DFT results

Within r2SCAN+U, TiNbO4 (Pc) is found to have a mass density of 5.03 g/cc and an energy above the convex hull of competing phases of -22 meV atom⁻¹.
Within r²SCAN, CsPt₁₀As₃ (cesium platinum arsenide) (Amm2) is found to have a mass density of 14.54 g/cc, an atomization energy per atom of 4.99 eV/atom and a N(E_F) of 0.47 per eV per atom.
NaCu3O2 (Ibam) was studied in r2SCAN+U, where its mass density equals 5.33 g/cc and its energy above the convex hull of competing phases equals 29 meV atom⁻¹.
SrCuSi (strontium copper silicide) (P6₃/mmc) was studied in r²SCAN, where its mass density equals 4.39 g/cc, its atomization energy per atom equals 3.84 eV/atom and its N(E_F) equals 0.63 per eV per atom.
Cu₄Ti₃O₈ (copper titanium oxide) (R3̄m) was studied in r2SCAN+U, where its mass density equals 4.91 g/cc and its energy above the convex hull of competing phases equals 96 meV atom⁻¹.
Within r²SCAN, HoYRu2B4 (Pmc21) is found to have a mass density of 8.39 g/cc, an energy above the convex hull of competing phases of 2 meV atom⁻¹ and a N(E_F) of 0.62 per eV per atom.
Within r²SCAN, TiNb₂C₃ (titanium niobium carbide) (Immm) is found to have a mass density of 6.85 g/cc, an energy above the convex hull of competing phases of -5 meV atom⁻¹, an atomization energy per atom of 7.52 eV/atom and a N(E_F) of 0.32 per eV per atom.
Within r²SCAN, Mg6Hf2N6ClF (Fm-3m) is found to have a mass density of 5.94 g/cc, an energy above the convex hull of competing phases of 136 meV atom⁻¹ and an atomization energy per atom of 4.94 eV/atom.